Simulation summary

| Formula | System | Functional | Remark | Log10 of the uptake rate on W(110) over that on fluorinated Si3N4 (150 °C) |
|---|---|---|---|---|
| bare W(110) versus amorphous Si3N4 with 4.3 F and 4.3 NH per nm² | initial uptake of tetrakis(dimethylamido)hafnium after the inhibitor (dimethylamino)trimethylsilane (100 Pa; a full layer wherever it stays), precursor at 10 Pa | transition-state theory on optB88-vdW//r2SCAN+rVV10 (no better than guessing on published processes) | r2SCAN+rVV10 missed its lab check on sticking probabilities; first steps on ideal surfaces, not a film's selectivity; one patch of a glass that a learned potential made; the slab has a lower form; this approach missed its lab check on selectivity; uptake on W(110) may be too high | -10.7 |